Crystal; Space group; Case; Theory; Remark; C_Q(⁵⁵Mn) [MHz]
diamond cubic silicon; Fd-3m; substitutional manganese, charge -1, spin 2, about Cs symmetry, nucleus: Mn with 4 Si at 2.43 to 2.47 Å, part of the defect and with the most spin; DD-PBE0 on HSE06 geometries; "not checked against measurements; may be spin-contaminated"; 62.0
β-gallium oxide; -; substitutional manganese impurity at the gallium site, charge 0, spin 2, on the Ga site with 6 O at a mean 2.00 Å, about C1 symmetry, nucleus: Mn with 6 O at 1.92 to 2.21 Å, part of the defect and with the most spin; r²SCAN on HSE06 geometries; not checked against measurements; -53.0